Simulation summary

| Formula | Space group | Theory | Remark | Alloy formation enthalpy from the Imm2 parent compounds Y2Sc2In3N7 and Y2Sc2Ga3N7 [meV per atom] |
|---|---|---|---|---|
| orthorhombic GaIn2Sc2Y2N7 | Imm2, no. 44 | r2SCAN meta-GGA | doubtful: the cell and its end members may not have kept one structure | 20.90 |